| crystal | space group | functional | total (electronic + ionic) dielectric constant | lab value |
|---|---|---|---|---|
| Ca5Ga6O14 | Cmc21 | r2SCAN meta-GGA | 10.5 | - |
| monoclinic Ba3In2P4 | #15 | r2SCAN and r2SCAN+rVV10 | 18.2 | - |
| NaNiIO6 | P312 | r2SCAN meta-GGA | 8.5 | - |
| bromargyrite (AgBr) | - | r2SCAN meta-GGA | 12.4 | static permittivity = 12.4 (bromirite) |
| 9R-BaRuO3 | R-3m | PBEsol+U | 53.6 | - |
| tetragonal RuBi4I2 | #87 | r2SCAN and r2SCAN+rVV10 | 19.3 | - |
| pyrochlore Pt2In2O7 | - | r2SCAN meta-GGA | 13.1 | - |
| rhombohedral ScAsO3 | #160 | r2SCAN meta-GGA | 9.3 | - |
| TlNbOBr4 | C2 | r2SCAN and r2SCAN+rVV10 | 13.8 | - |
| CaAlSiH | P3m1 | r2SCAN meta-GGA | 20.8 | - |
| KNaTiO3 | C2/c | r2SCAN meta-GGA | 10.5 | - |
| Sr2CaMgSe4 | P2/m | r2SCAN and r2SCAN+rVV10 | 13.2 | - |
| Rb2Pt3S4 | Fmmm | r2SCAN and r2SCAN+rVV10 | 9.0 | - |
| grattarolaite (Fe3O3(PO4)) | - | r2SCAN+U and HSE06 | 10.9 | - |
| Ge-III | - | r2SCAN meta-GGA | 26.7 | Ge (diamond, Fd-3m): static permittivity = 16.2 (300 K) |
| rhombohedral Sr3ScRhO6 | #167 | r2SCAN meta-GGA | 13.2 | - |